A7 Sb, at 2 GPa / PBE+SOC / calculated band gap: 0.0 eV; vs observed: Sb (amorphous) at ambient pressure: band gap = 0.1 eV
Co<sub>6</sub>TaW (P-6m2) / EAM (force field) (remark: without LO-TO splitting) / highest zone-center phonon: 299 cm⁻¹
AuSn<sub>2</sub> (Fm-3m) / DFT-r2SCAN / formation energy: 0.0 eV per atom; vs observed: AuSn2 (Pbca): formation enthalpy = -10.14 kcal/mol, or -0.1466 eV/atom (298.15 K)
hexagonal B<sub>2</sub>Ti / DFT-PBEsol / density of states within about 0.2 eV of the Fermi level: 0.130 states/eV per atom / Drude plasma energy (mean over directions): 3.588 eV / Drude plasma energy (in the basal plane): 3.694 eV / Drude plasma energy (along c): 3.365 eV / resistivity times mean free path, ρλ (mean over directions): 22.93 10⁻¹⁶ Ω m² / resistivity times mean free path, ρλ (in the basal plane): 21.07 10⁻¹⁶ Ω m²